formula	case	functional	remark	longitudinal wave velocity along the c axis at constant electric displacement [km s⁻¹]
wurtzite Al₀.₆₇Sc₀.₃₃N carrying Mg on the cation sublattice at 2.08% site occupancy and O on the anion sublattice at 2.08% site occupancy	cell and ions relaxed to zero stress, single Al₃₁Sc₁₆MgN₄₇O SQS cell	hybrid DFT (HSE06)	-	8.75
wurtzite Al₀.₆₇Sc₀.₃₃N with 8.33% Ga on the cation sublattice	(0001) layer biaxially strained by +3%, one Al₂₈Sc₁₆Ga₄N₄₈ quasirandom cell, no configurational averaging	DFT (r2SCAN)	not checked against measurements	8.13
wurtzite GaN with 8.33% Mg and 8.33% Hf on the cation sublattice	(0001) layer biaxially strained by +2%, one Ga₄₀Mg₄Hf₄N₄₈ quasirandom cell, no configurational averaging	DFT (PBEsol)	not checked against measurements	6.88
wurtzite GaN with 8.33% Zn and 8.33% Si on the cation sublattice	(0001) layer biaxially strained by +2%, one Ga₄₀Zn₄Si₄N₄₈ quasirandom cell, no configurational averaging	DFT (PBEsol)	not checked against measurements	7.74
wurtzite Al₀.₇₅Sc₀.₂₅N with 4.17% Lu on the cation sublattice	cell and ions relaxed to zero stress, single Al₃₄Sc₁₂Lu₂N₄₈ SQS cell	DFT (LDA)	-	8.47
wurtzite AlN with 16.7% Zn and 16.7% Ti on the cation sublattice	(0001) layer biaxially strained by +1%, one Al₃₂Zn₈Ti₈N₄₈ quasirandom cell, no configurational averaging	DFT (PBEsol)	not checked against measurements	8.54
wurtzite AlN with Mg on 12.5% of the cation sites and Hf on 12.5% of the cation sites	stress-free, one quasi-random Al36Mg6Hf6N48 cell	hybrid DFT (HSE06)	-	8.20
wurtzite AlN with 16.7% Ga and 16.7% Y on the cation sublattice	cell and ions relaxed to zero stress, single Al₃₂Ga₈Y₈N₄₈ SQS cell	DFT (PBEsol)	-	8.47
wurtzite AlN with 8.33% Ca and 4.17% V on the cation sublattice	cell and ions relaxed to zero stress, single Al₄₂Ca₄V₂N₄₈ SQS cell	DFT (r2SCAN)	-	10.08
wurtzite ZnO with 66.7% Mg on the cation sublattice	(0001) layer biaxially strained by -2%, one Mg₃₂Zn₁₆O₄₈ quasirandom cell, no configurational averaging	DFT (PBEsol)	not checked against measurements	7.69
wurtzite Al₀.₇₅Sc₀.₂₅N with 4.17% Zn and 4.17% Si on the cation sublattice	cell and ions relaxed to zero stress, single Al₃₂Sc₁₂Si₂Zn₂N₄₈ SQS cell	hybrid DFT (HSE06)	-	9.19
wurtzite AlN with 16.7% Lu on the cation sublattice	(0001) layer biaxially strained by -3%, one Al₄₀Lu₈N₄₈ quasirandom cell, no configurational averaging	DFT (PBEsol)	not checked against measurements	8.41